First-principles data

AlN (P63mc), ordered alloy with Ga on 1 of 2 Al sites, wurtzite structure, neutral AlGaN2 cell of symmetry P3m1, Ga fills whole (0001) planes, in tension along [0001], other stresses relaxed | r²SCAN (remark: on a coarse k-mesh that may miss the band edges) | band gap (from the highest filled to the lowest empty level, so zero if the guest adds carriers, at r2SCAN's highest stress): 1.66 eV
cubic magnesia (Fm-3m, No. 225), (210) cleavage, cut between atomic planes 0.94 Å apart, with Mg and O outermost on both sides | r²SCAN (remark: on a k-mesh that may miss the band edges) | calculated band gap (at a rigid opening of 1.05 Å): 4.08 eV | calculated band gap (at a rigid opening of 1.4 Å): 3.61 eV | calculated band gap (at a rigid opening of 1.9 Å): 3.16 eV | calculated band gap (at a rigid opening of 2.6 Å): 2.85 eV | calculated band gap (at a rigid opening of 3.6 Å): 2.78 eV
Σ3(110)/(114)[1-10] asymmetric tilt GB in diamond cubic Si | r²SCAN (remark: from thin grains and few k-points, so it can be tenths of an eV off; may depend on the cell's size) | calculated band gap: 0.56 eV
cubic carbon (Fd-3m, No. 227), (111) cleavage, cut between atomic planes 1.54 Å apart | r²SCAN (remark: on a k-mesh that may miss the band edges) | calculated band gap (at a rigid opening of 0.15 Å): 4.27 eV | calculated band gap (at a rigid opening of 0.3 Å): 4.07 eV | calculated band gap (at a rigid opening of 0.45 Å): 3.57 eV | calculated band gap (at a rigid opening of 0.6 Å): 2.90 eV | calculated band gap (at a rigid opening of 0.8 Å): 2.14 eV | calculated band gap (at a rigid opening of 1.05 Å): 1.89 eV
hexagonal gallium(III) nitride (P63mc, No. 186), wurtzite structure, under a constant hydrostatic pressure of 8 GPa, in tension along [2-1-10], other stresses relaxed, stress and strain counted from the hydrostatic state | r²SCAN (remark: on a k-mesh that may miss the band edges) | calculated band gap (at 0% tensile strain): 2.57 eV | calculated band gap (at 1% tensile strain): 2.52 eV | calculated band gap (at 2.5% tensile strain): 2.44 eV | calculated band gap (at 5% tensile strain): 2.30 eV | calculated band gap (at 7.5% tensile strain): 2.15 eV | calculated band gap (at 10% tensile strain): 2.00 eV
cubic gallium(III) arsenide (F-43m, No. 216), cleavage along a (110) plane decorated with H interstitials, 8.8 H per nm² or 2 per primitive cell of the plane, neutral cell, cut between atomic planes 2.00 Å apart, with Ga and As outermost on both sides | r²SCAN (remark: the guests' form in the crystal is probably only metastable; on a k-mesh that may miss the band edges) | calculated band gap (at a rigid opening of 2.2 Å): 0.13 eV
rutile TiO2 STGB with boundary plane (221) and tilt axis [1-10] | HSE (remark: from thin grains and few k-points, so it can be tenths of an eV off; the two grains' band edges are offset, which narrows the gap; may depend on the cell's size) | calculated band gap: 3.45 eV | highest occupied level relative to the bulk valence band maximum: -0.21 eV | lowest empty level relative to the bulk conduction band minimum: 0.09 eV
trigonal silicon dioxide (P3121, No. 152), α-quartz structure, in uniaxial strain normal to (10-10), lateral lattice held | HSE06 on r²SCAN geometries (remark: on a coarse k-mesh that may miss the band edges) | band gap (at r2SCAN's highest stress): 3.34 eV